Relaxed structures from a DFT study of a neutral N atom on Si's site in H-covered Si(001)-2×1, strained by −1.5% in its plane

They can include metastable forms and reference structures, such as a clean host or a free molecule. Learned potentials proposed many of the starting structures, and made any amorphous part.

A slab (H48NSi223, net moment 1 μB), relaxed in r2SCAN+rVV10 with the first 64 atoms held:
272
Lattice="15.1441 0 0 0 15.1441 0 0 0 32.5" pbc="T T F"
H 1.122 1.893 6
H 2.664 1.893 6
H 4.908 1.893 6
H 6.45 1.893 6
H 8.694 1.893 6
H 10.236 1.893 6
H 12.48 1.893 6
H 14.022 1.893 6
H 1.122 5.679 6
H 2.664 5.679 6
H 4.908 5.679 6
H 6.45 5.679 6
H 8.694 5.679 6
H 10.236 5.679 6
H 12.48 5.679 6
H 14.022 5.679 6
H 1.122 9.465 6
H 2.664 9.465 6
H 4.908 9.465 6
H 6.45 9.465 6
H 8.694 9.465 6
H 10.236 9.465 6
H 12.48 9.465 6
H 14.022 9.465 6
H 1.122 13.251 6
H 2.664 13.251 6
H 4.908 13.251 6
H 6.45 13.251 6
H 8.694 13.251 6
H 10.236 13.251 6
H 12.48 13.251 6
H 14.022 13.251 6
Si 0 1.893 6.98
Si 3.786 1.893 6.98
Si 7.572 1.893 6.98
Si 11.358 1.893 6.98
Si 0 5.679 6.98
Si 3.786 5.679 6.98
Si 7.572 5.679 6.98
Si 11.358 5.679 6.98
Si 0 9.465 6.98
Si 3.786 9.465 6.98
Si 7.572 9.465 6.98
Si 11.358 9.465 6.98
Si 0 13.251 6.98
Si 3.786 13.251 6.98
Si 7.572 13.251 6.98
Si 11.358 13.251 6.98
Si 0 0 8.354
Si 3.786 0 8.354
Si 7.572 0 8.354
Si 11.358 0 8.354
Si 0 3.786 8.354
Si 3.786 3.786 8.354
Si 7.572 3.786 8.354
Si 11.358 3.786 8.354
Si 0 7.572 8.354
Si 3.786 7.572 8.354
Si 7.572 7.572 8.354
Si 11.358 7.572 8.354
Si 0 11.358 8.354
Si 3.786 11.358 8.354
Si 7.572 11.358 8.354
Si 11.358 11.358 8.354
Si 1.893 0 9.717
Si 5.682 0 9.726
Si 9.462 0 9.719
Si 13.251 0 9.724
Si 1.894 3.785 9.715
Si 5.697 3.818 9.75
Si 9.447 3.819 9.745
Si 13.251 3.785 9.721
Si 1.893 7.572 9.713
Si 5.676 7.572 9.724
Si 9.468 7.572 9.718
Si 13.251 7.572 9.72
Si 5.697 11.328 9.749
Si 9.447 11.325 9.745
Si 1.894 11.358 9.715
Si 13.251 11.359 9.722
Si 1.896 1.894 11.082
Si 5.684 1.904 11.091
Si 9.463 1.904 11.078
Si 13.25 1.894 11.094
Si 1.895 5.68 11.078
Si 9.414 5.73 11.144
Si 13.25 5.68 11.089
Si 9.414 9.413 11.144
Si 1.895 9.464 11.078
Si 13.249 9.464 11.089
Si 5.684 13.241 11.091
Si 9.463 13.24 11.078
Si 1.896 13.25 11.082
Si 13.25 13.25 11.094
Si 5.728 5.729 11.154
Si 5.727 9.417 11.152
Si 3.785 5.685 12.445
Si 11.346 5.684 12.444
Si 3.786 9.46 12.445
Si 11.345 9.46 12.445
Si 0.008 1.893 12.454
Si 3.784 1.896 12.454
Si 7.581 1.946 12.454
Si 11.348 1.896 12.455
Si 0.007 5.679 12.45
Si 0.007 9.464 12.45
Si 3.784 13.248 12.454
Si 7.58 13.198 12.453
Si 11.348 13.248 12.454
Si 0.008 13.25 12.454
Si 7.576 5.944 12.628
Si 7.574 9.201 12.626
Si 0.013 0 13.823
Si 3.779 0 13.82
Si 7.586 0 13.808
Si 11.345 0 13.821
Si 0.013 3.787 13.821
Si 3.783 3.793 13.819
Si 11.339 3.793 13.82
Si 7.584 3.889 13.819
Si 0.013 7.572 13.818
Si 3.886 7.572 13.81
N 7.575 7.571 13.803
Si 11.246 7.572 13.809
Si 7.584 11.255 13.819
Si 0.013 11.356 13.821
Si 3.784 11.352 13.82
Si 11.34 11.352 13.82
Si 5.959 7.572 14.967
Si 9.196 7.57 15.013
Si 13.202 7.572 15.149
Si 1.897 0 15.212
Si 5.687 0 15.161
Si 9.46 -0.001 15.208
Si 13.251 0 15.166
Si 1.899 3.788 15.208
Si 5.689 3.788 15.168
Si 9.456 3.789 15.214
Si 13.248 3.788 15.162
Si 1.949 7.572 15.193
Si 1.899 11.356 15.208
Si 5.689 11.355 15.168
Si 9.456 11.354 15.213
Si 13.248 11.355 15.162
Si 5.744 5.734 16.442
Si 5.743 9.409 16.443
Si 5.688 1.892 16.523
Si 13.25 1.895 16.524
Si 9.407 5.734 16.507
Si 13.244 5.687 16.515
Si 9.405 9.408 16.505
Si 13.244 9.457 16.515
Si 13.25 13.249 16.524
Si 5.688 13.252 16.523
Si 1.898 1.895 16.588
Si 9.46 1.892 16.587
Si 1.905 5.688 16.578
Si 1.905 9.456 16.578
Si 1.898 13.249 16.588
Si 9.46 13.251 16.587
Si 3.828 1.894 17.922
Si 7.541 1.891 17.932
Si 11.387 1.895 17.922
Si 15.113 1.895 17.923
Si 3.864 5.715 17.866
Si 7.541 5.676 17.919
Si 11.351 5.713 17.869
Si 15.114 5.688 17.912
Si 3.863 9.428 17.867
Si 11.35 9.429 17.867
Si 7.54 9.467 17.919
Si 15.113 9.456 17.912
Si 3.828 13.249 17.922
Si 11.387 13.248 17.922
Si 15.113 13.249 17.923
Si 7.541 13.252 17.932
Si 3.842 0 19.295
Si 7.526 0 19.304
Si 11.404 0 19.293
Si 15.099 0 19.293
Si 3.862 3.813 19.258
Si 7.526 3.788 19.296
Si 11.384 3.812 19.258
Si 15.1 3.795 19.284
Si 3.849 7.572 19.283
Si 7.525 7.572 19.29
Si 11.396 7.572 19.281
Si 15.099 7.572 19.292
Si 3.862 11.331 19.258
Si 11.384 11.331 19.258
Si 15.1 11.349 19.284
Si 7.526 11.355 19.296
Si 1.913 3.802 20.54
Si 1.912 11.341 20.54
Si 1.899 0 20.565
Si 9.469 0 20.577
Si 9.467 3.79 20.569
Si 1.903 7.572 20.559
Si 9.463 7.572 20.571
Si 9.467 11.353 20.569
Si 13.238 3.801 20.729
Si 13.246 7.572 20.745
Si 13.237 11.342 20.729
Si 5.681 0 20.766
Si 13.25 0 20.752
Si 5.681 3.791 20.757
Si 5.685 7.572 20.76
Si 5.681 11.352 20.757
Si 1.907 1.906 21.885
Si 9.47 1.897 21.909
Si 1.902 5.68 21.899
Si 9.466 5.68 21.912
Si 1.902 9.463 21.899
Si 9.466 9.463 21.912
Si 1.907 13.237 21.885
Si 9.47 13.246 21.909
Si 13.245 1.905 22.142
Si 13.245 13.239 22.141
Si 5.681 1.897 22.166
Si 5.683 5.68 22.169
Si 13.248 5.68 22.153
Si 5.683 9.463 22.169
Si 13.248 9.463 22.154
Si 5.681 13.246 22.165
Si 0.105 1.905 23.381
Si 3.682 1.897 23.41
Si 7.68 1.896 23.416
Si 11.261 1.897 23.413
Si 0.105 5.679 23.398
Si 3.684 5.68 23.416
Si 7.679 5.679 23.422
Si 11.258 5.68 23.415
Si 0.105 9.464 23.398
Si 3.684 9.464 23.416
Si 7.679 9.464 23.422
Si 11.258 9.464 23.415
Si 0.105 13.238 23.381
Si 3.682 13.247 23.41
Si 7.68 13.247 23.416
Si 11.261 13.247 23.413
Si 0.682 -0.001 24.616
Si 3.08 0 24.641
Si 0.689 3.786 24.644
Si 0.689 7.572 24.644
Si 0.69 11.357 24.644
Si 8.273 0 24.653
Si 10.673 0 24.651
Si 3.088 3.786 24.655
Si 8.272 3.786 24.663
Si 10.671 3.787 24.659
Si 3.088 7.572 24.656
Si 8.271 7.572 24.664
Si 10.67 7.572 24.66
Si 3.088 11.357 24.655
Si 8.271 11.358 24.663
Si 10.671 11.357 24.659
H 0.111 -0.001 25.995
H 3.625 0 26.031
H 7.717 0 26.038
H 11.231 0 26.036
H 0.12 3.782 26.023
H 3.643 3.785 26.041
H 7.713 3.784 26.047
H 11.233 3.788 26.042
H 0.122 7.572 26.025
H 3.641 7.572 26.043
H 7.713 7.571 26.048
H 11.232 7.572 26.043
H 0.12 11.361 26.023
H 3.643 11.359 26.041
H 7.713 11.359 26.047
H 11.233 11.356 26.042

A slab (H48NSi223, net moment 1 μB), relaxed in r2SCAN+rVV10 with the first 64 atoms held:
272
Lattice="15.1441 0 0 0 15.1441 0 0 0 32.5" pbc="T T F"
H 1.122 1.893 6
H 2.664 1.893 6
H 4.908 1.893 6
H 6.45 1.893 6
H 8.694 1.893 6
H 10.236 1.893 6
H 12.48 1.893 6
H 14.022 1.893 6
H 1.122 5.679 6
H 2.664 5.679 6
H 4.908 5.679 6
H 6.45 5.679 6
H 8.694 5.679 6
H 10.236 5.679 6
H 12.48 5.679 6
H 14.022 5.679 6
H 1.122 9.465 6
H 2.664 9.465 6
H 4.908 9.465 6
H 6.45 9.465 6
H 8.694 9.465 6
H 10.236 9.465 6
H 12.48 9.465 6
H 14.022 9.465 6
H 1.122 13.251 6
H 2.664 13.251 6
H 4.908 13.251 6
H 6.45 13.251 6
H 8.694 13.251 6
H 10.236 13.251 6
H 12.48 13.251 6
H 14.022 13.251 6
Si 0 1.893 6.98
Si 3.786 1.893 6.98
Si 7.572 1.893 6.98
Si 11.358 1.893 6.98
Si 0 5.679 6.98
Si 3.786 5.679 6.98
Si 7.572 5.679 6.98
Si 11.358 5.679 6.98
Si 0 9.465 6.98
Si 3.786 9.465 6.98
Si 7.572 9.465 6.98
Si 11.358 9.465 6.98
Si 0 13.251 6.98
Si 3.786 13.251 6.98
Si 7.572 13.251 6.98
Si 11.358 13.251 6.98
Si 0 0 8.354
Si 3.786 0 8.354
Si 7.572 0 8.354
Si 11.358 0 8.354
Si 0 3.786 8.354
Si 3.786 3.786 8.354
Si 7.572 3.786 8.354
Si 11.358 3.786 8.354
Si 0 7.572 8.354
Si 3.786 7.572 8.354
Si 7.572 7.572 8.354
Si 11.358 7.572 8.354
Si 0 11.358 8.354
Si 3.786 11.358 8.354
Si 7.572 11.358 8.354
Si 11.358 11.358 8.354
Si 1.896 0 9.718
Si 5.687 0 9.732
Si 9.465 0 9.723
Si 13.254 0 9.726
Si 1.894 3.782 9.714
Si 5.689 3.793 9.73
Si 13.253 3.787 9.725
Si 1.893 7.572 9.715
Si 5.671 7.572 9.713
Si 9.471 7.572 9.715
Si 13.252 7.572 9.723
Si 1.894 11.362 9.714
Si 5.689 11.352 9.73
Si 13.253 11.357 9.725
Si 9.445 3.833 9.759
Si 9.445 11.311 9.759
Si 1.91 1.892 11.085
Si 5.703 1.902 11.1
Si 9.478 1.908 11.082
Si 13.265 1.894 11.098
Si 1.883 5.675 11.074
Si 5.683 5.697 11.1
Si 13.243 5.681 11.096
Si 5.683 9.448 11.1
Si 1.883 9.469 11.074
Si 13.243 9.463 11.096
Si 5.702 13.242 11.1
Si 9.478 13.236 11.082
Si 13.265 13.25 11.098
Si 1.91 13.252 11.085
Si 9.401 5.756 11.17
Si 9.401 9.388 11.17
Si 3.772 5.679 12.437
Si 3.772 9.465 12.437
Si 0.026 1.893 12.46
Si 3.801 1.896 12.458
Si 11.367 1.898 12.461
Si 7.605 1.966 12.466
Si 0.007 5.678 12.456
Si 11.347 5.689 12.466
Si 0.007 9.466 12.456
Si 11.347 9.456 12.467
Si 3.801 13.249 12.458
Si 7.605 13.178 12.466
Si 11.367 13.247 12.461
Si 0.026 13.251 12.46
Si 7.481 5.994 12.582
Si 7.481 9.15 12.582
N 7.192 7.572 13.472
Si 0.04 0 13.83
Si 3.806 0 13.826
Si 7.617 0 13.813
Si 11.374 0 13.828
Si 0.039 3.787 13.829
Si 3.807 3.794 13.821
Si 11.371 3.792 13.832
Si 7.606 3.936 13.828
Si 0.064 7.572 13.823
Si 3.847 7.572 13.799
Si 11.385 7.572 13.841
Si 7.607 11.208 13.828
Si 0.039 11.357 13.829
Si 3.807 11.351 13.821
Si 11.371 11.352 13.832
Si 5.958 7.572 14.834
Si 1.927 0 15.22
Si 5.72 0 15.165
Si 9.494 0 15.219
Si 13.281 0 15.177
Si 1.929 3.788 15.216
Si 5.717 3.786 15.171
Si 9.492 3.806 15.224
Si 13.282 3.787 15.177
Si 1.967 7.572 15.209
Si 13.306 7.572 15.185
Si 9.492 11.338 15.224
Si 1.93 11.356 15.216
Si 5.717 11.358 15.171
Si 13.283 11.357 15.177
Si 9.604 7.572 15.331
Si 5.827 5.757 16.399
Si 5.826 9.387 16.399
Si 5.729 1.891 16.529
Si 13.292 1.894 16.539
Si 13.316 5.678 16.542
Si 13.316 9.466 16.542
Si 5.729 13.253 16.529
Si 13.292 13.25 16.539
Si 1.936 1.895 16.598
Si 9.501 1.899 16.593
Si 1.963 5.685 16.589
Si 9.549 5.666 16.638
Si 1.963 9.459 16.59
Si 9.548 9.478 16.637
Si 1.936 13.249 16.598
Si 9.501 13.245 16.593
Si 3.946 5.728 17.848
Si 3.945 9.416 17.848
Si 0.013 1.895 17.94
Si 3.871 1.894 17.928
Si 7.585 1.893 17.939
Si 11.431 1.896 17.938
Si 0.04 5.681 17.939
Si 7.6 5.684 17.923
Si 0.04 9.463 17.939
Si 7.6 9.46 17.923
Si 0.013 13.25 17.94
Si 3.871 13.249 17.928
Si 11.431 13.248 17.938
Si 7.585 13.251 17.939
Si 11.477 5.674 17.966
Si 11.477 9.47 17.966
Si 0.005 0 19.311
Si 3.891 0 19.303
Si 7.578 0 19.31
Si 11.454 0 19.308
Si 0.018 3.789 19.311
Si 3.928 3.823 19.25
Si 7.581 3.792 19.301
Si 11.475 3.778 19.327
Si 0.016 7.572 19.313
Si 3.912 7.572 19.282
Si 7.589 7.572 19.302
Si 11.474 7.572 19.327
Si 3.928 11.321 19.25
Si 0.018 11.356 19.311
Si 7.581 11.352 19.301
Si 11.475 11.366 19.326
Si 1.984 3.805 20.549
Si 1.984 11.339 20.549
Si 1.953 0 20.579
Si 9.518 0 20.59
Si 9.523 3.79 20.584
Si 1.97 7.572 20.569
Si 9.525 7.572 20.59
Si 9.523 11.354 20.584
Si 5.734 0 20.771
Si 13.304 0 20.774
Si 5.74 3.792 20.761
Si 13.322 3.782 20.786
Si 5.745 7.572 20.766
Si 13.32 7.572 20.787
Si 5.74 11.352 20.761
Si 13.322 11.362 20.785
Si 1.973 1.907 21.899
Si 9.524 1.897 21.924
Si 1.966 5.681 21.912
Si 9.527 5.679 21.929
Si 1.966 9.463 21.912
Si 9.527 9.465 21.929
Si 1.973 13.236 21.899
Si 9.524 13.248 21.924
Si 5.741 1.898 22.169
Si 13.316 1.889 22.186
Si 5.744 5.68 22.175
Si 13.316 5.677 22.19
Si 5.744 9.463 22.174
Si 13.316 9.467 22.19
Si 5.741 13.246 22.169
Si 13.316 13.255 22.186
Si 0.182 1.898 23.413
Si 3.751 1.897 23.421
Si 7.734 1.896 23.428
Si 11.315 1.894 23.433
Si 0.177 5.678 23.424
Si 3.75 5.68 23.426
Si 7.736 5.679 23.433
Si 11.317 5.679 23.438
Si 0.177 9.465 23.424
Si 3.75 9.464 23.426
Si 7.736 9.465 23.433
Si 11.317 9.465 23.438
Si 0.182 13.245 23.412
Si 3.751 13.247 23.421
Si 7.734 13.248 23.428
Si 11.315 13.25 23.433
Si 0.774 0 24.648
Si 3.168 0 24.658
Si 8.318 0 24.669
Si 10.718 0 24.672
Si 0.765 3.785 24.667
Si 3.162 3.786 24.669
Si 8.323 3.786 24.676
Si 10.723 3.785 24.678
Si 0.765 7.572 24.667
Si 3.163 7.572 24.67
Si 8.324 7.572 24.677
Si 10.723 7.572 24.679
Si 0.765 11.358 24.667
Si 3.162 11.358 24.669
Si 8.323 11.358 24.676
Si 10.723 11.359 24.678
H 0.204 -0.001 26.028
H 3.728 0 26.042
H 0.2 3.783 26.049
H 0.201 7.572 26.049
H 0.2 11.361 26.049
H 7.758 0 26.052
H 11.274 0 26.057
H 3.725 3.784 26.051
H 7.762 3.784 26.059
H 11.281 3.784 26.063
H 3.724 7.572 26.053
H 7.763 7.572 26.06
H 11.281 7.572 26.064
H 3.725 11.36 26.051
H 7.762 11.359 26.059
H 11.281 11.361 26.063

A slab (H47NSi223), relaxed in r2SCAN+rVV10 with the first 64 atoms held:
271
Lattice="15.1441 0 0 0 15.1441 0 0 0 32.5" pbc="T T F"
H 1.122 1.893 6
H 2.664 1.893 6
H 4.908 1.893 6
H 6.45 1.893 6
H 8.694 1.893 6
H 10.236 1.893 6
H 12.48 1.893 6
H 14.022 1.893 6
H 1.122 5.679 6
H 2.664 5.679 6
H 4.908 5.679 6
H 6.45 5.679 6
H 8.694 5.679 6
H 10.236 5.679 6
H 12.48 5.679 6
H 14.022 5.679 6
H 1.122 9.465 6
H 2.664 9.465 6
H 4.908 9.465 6
H 6.45 9.465 6
H 8.694 9.465 6
H 10.236 9.465 6
H 12.48 9.465 6
H 14.022 9.465 6
H 1.122 13.251 6
H 2.664 13.251 6
H 4.908 13.251 6
H 6.45 13.251 6
H 8.694 13.251 6
H 10.236 13.251 6
H 12.48 13.251 6
H 14.022 13.251 6
Si 0 1.893 6.98
Si 3.786 1.893 6.98
Si 7.572 1.893 6.98
Si 11.358 1.893 6.98
Si 0 5.679 6.98
Si 3.786 5.679 6.98
Si 7.572 5.679 6.98
Si 11.358 5.679 6.98
Si 0 9.465 6.98
Si 3.786 9.465 6.98
Si 7.572 9.465 6.98
Si 11.358 9.465 6.98
Si 0 13.251 6.98
Si 3.786 13.251 6.98
Si 7.572 13.251 6.98
Si 11.358 13.251 6.98
Si 0 0 8.354
Si 3.786 0 8.354
Si 7.572 0 8.354
Si 11.358 0 8.354
Si 0 3.786 8.354
Si 3.786 3.786 8.354
Si 7.572 3.786 8.354
Si 11.358 3.786 8.354
Si 0 7.572 8.354
Si 3.786 7.572 8.354
Si 7.572 7.572 8.354
Si 11.358 7.572 8.354
Si 0 11.358 8.354
Si 3.786 11.358 8.354
Si 7.572 11.358 8.354
Si 11.358 11.358 8.354
Si 1.893 0 9.721
Si 5.679 0 9.729
Si 9.465 0 9.722
Si 13.251 0 9.728
Si 1.893 3.786 9.722
Si 5.679 3.785 9.73
Si 9.465 3.786 9.723
Si 13.252 3.785 9.73
Si 1.893 7.572 9.723
Si 5.679 7.572 9.73
Si 9.465 7.572 9.723
Si 13.252 7.572 9.73
Si 1.893 11.358 9.722
Si 5.679 11.359 9.73
Si 9.465 11.359 9.723
Si 13.252 11.359 9.73
Si 1.893 1.893 11.09
Si 5.678 1.892 11.106
Si 9.465 1.892 11.094
Si 13.253 1.891 11.106
Si 1.893 5.678 11.093
Si 5.678 5.678 11.106
Si 9.465 5.678 11.094
Si 13.252 5.678 11.106
Si 1.893 9.466 11.093
Si 5.678 9.466 11.106
Si 9.465 9.466 11.094
Si 13.252 9.466 11.106
Si 1.893 13.251 11.09
Si 5.678 13.253 11.106
Si 9.465 13.252 11.094
Si 13.253 13.253 11.107
Si 0.011 1.889 12.473
Si 3.776 1.892 12.473
Si 7.578 1.891 12.473
Si 11.352 1.891 12.473
Si 0.009 5.677 12.475
Si 3.777 5.678 12.474
Si 7.578 5.678 12.473
Si 11.352 5.678 12.473
Si 0.008 9.467 12.475
Si 3.777 9.467 12.474
Si 7.578 9.466 12.473
Si 11.352 9.467 12.473
Si 0.011 13.255 12.473
Si 3.776 13.253 12.473
Si 7.578 13.253 12.473
Si 11.352 13.254 12.473
Si 3.766 0 13.85
Si 0.014 3.78 13.846
Si 3.771 3.783 13.847
Si 7.582 3.783 13.846
Si 11.348 3.783 13.846
Si 0.014 7.572 13.846
Si 3.771 7.572 13.847
Si 7.582 7.572 13.846
Si 11.348 7.572 13.845
Si 0.014 11.364 13.846
Si 3.771 11.361 13.847
Si 7.582 11.361 13.846
Si 11.348 11.361 13.846
Si 0.023 0 13.854
Si 7.581 0 13.851
Si 11.348 0 13.851
Si 5.67 0 15.196
Si 9.465 0 15.248
Si 13.259 0 15.195
Si 1.892 3.779 15.248
Si 5.676 3.781 15.196
Si 9.465 3.781 15.241
Si 13.254 3.778 15.196
Si 1.893 7.572 15.249
Si 5.676 7.572 15.195
Si 9.465 7.572 15.24
Si 13.254 7.572 15.195
Si 1.891 11.365 15.248
Si 5.676 11.363 15.196
Si 9.465 11.364 15.241
Si 13.254 11.366 15.196
Si 1.898 0 15.269
Si 5.67 1.889 16.564
Si 9.464 1.892 16.633
Si 13.257 1.886 16.565
Si 1.889 5.672 16.627
Si 5.674 5.676 16.556
Si 9.465 5.675 16.618
Si 13.259 5.673 16.553
Si 1.889 9.472 16.627
Si 5.674 9.468 16.556
Si 9.465 9.469 16.618
Si 13.259 9.471 16.553
Si 5.67 13.256 16.564
Si 9.464 13.252 16.633
Si 13.257 13.258 16.565
Si 1.897 1.899 16.653
Si 1.897 13.245 16.653
Si 11.398 5.668 17.95
Si 11.398 9.476 17.95
Si 3.83 1.902 17.998
Si 7.529 1.884 17.966
Si 11.397 1.88 17.969
Si 15.106 1.897 17.988
Si 3.816 5.671 17.965
Si 7.536 5.675 17.955
Si 15.109 5.675 17.972
Si 3.816 9.473 17.965
Si 7.536 9.47 17.955
Si 15.109 9.469 17.972
Si 3.83 13.242 17.998
Si 15.106 13.248 17.988
Si 7.529 13.26 17.966
Si 11.397 13.264 17.969
Si 7.508 3.78 19.329
Si 11.423 3.776 19.329
Si 3.816 7.572 19.319
Si 7.521 7.572 19.316
Si 11.425 7.572 19.299
Si 15.098 7.572 19.341
Si 7.508 11.364 19.329
Si 11.423 11.367 19.329
Si 3.84 0 19.365
Si 7.52 0 19.355
Si 11.395 0 19.366
Si 15.088 0 19.361
Si 3.853 3.804 19.376
Si 15.089 3.794 19.365
Si 3.853 11.34 19.376
Si 15.089 11.351 19.365
Si 1.89 0 20.633
Si 9.464 3.736 20.567
Si 1.895 3.791 20.634
Si 1.891 7.572 20.622
Si 9.485 7.572 20.553
Si 1.895 11.353 20.634
Si 9.464 11.408 20.567
Si 9.45 0 20.654
Si 5.687 0 20.834
Si 13.241 0 20.832
Si 13.237 3.8 20.837
Si 5.659 7.572 20.766
Si 13.246 7.572 20.794
Si 13.237 11.344 20.837
Si 5.709 3.82 20.855
Si 5.709 11.324 20.855
Si 9.473 5.644 21.842
Si 9.473 9.499 21.841
Si 1.89 1.895 21.971
Si 9.451 1.904 21.982
Si 1.894 5.686 21.972
Si 1.894 9.458 21.972
Si 1.889 13.249 21.971
Si 9.451 13.24 21.982
Si 5.686 1.908 22.235
Si 13.237 1.9 22.239
Si 13.219 5.713 22.237
Si 13.219 9.431 22.237
Si 5.686 13.236 22.235
Si 13.237 13.244 22.239
Si 5.72 5.754 22.251
Si 5.72 9.39 22.251
Si 11.173 5.705 23.437
Si 7.793 5.971 23.413
Si 7.793 9.173 23.413
Si 11.173 9.44 23.437
Si 0.1 1.896 23.48
Si 3.682 1.897 23.476
Si 11.237 1.909 23.495
Si 7.669 1.98 23.503
Si 0.091 5.688 23.474
Si 3.693 5.696 23.477
Si 3.693 9.448 23.477
Si 0.091 9.456 23.473
Si 0.099 13.248 23.48
Si 3.682 13.247 23.476
Si 7.669 13.165 23.503
Si 11.237 13.236 23.494
N 8.348 7.572 24.027
Si 10.114 7.572 24.449
Si 0.694 0 24.719
Si 3.094 0 24.717
Si 8.245 0 24.715
Si 10.645 0 24.72
Si 0.694 3.795 24.713
Si 3.097 3.797 24.712
Si 10.638 3.825 24.71
Si 8.248 3.981 24.705
Si 0.683 7.572 24.727
Si 3.077 7.572 24.732
Si 8.248 11.163 24.705
Si 0.694 11.349 24.713
Si 3.097 11.348 24.712
Si 10.638 11.319 24.71
H 10.219 7.572 25.934
H 0.138 0 26.105
H 3.652 0 26.101
H 7.704 0 26.106
H 11.195 0 26.107
H 0.142 3.798 26.1
H 3.649 3.795 26.098
H 7.698 3.943 26.094
H 11.213 3.871 26.087
H 0.115 7.572 26.107
H 3.64 7.572 26.115
H 7.697 11.2 26.093
H 0.142 11.346 26.1
H 3.649 11.35 26.098
H 11.212 11.273 26.086
